Computed values

r²SCAN predicts that CsReO₄ (caesium perrhenate) [Pnma, no. 62] has an E_hull of 0.0 meV atom⁻¹, a crystal binding energy relative to isolated atoms of 5.32 eV/atom, a theoretical density of 5.15 g cm⁻³ and a DFT+SOC formation energy of -2.044 eV/atom. When it is measured, the density is 4.99 g/cm³ (orthorhombic H0_4) and the formation enthalpy is -1076 kJ/mol (298 K).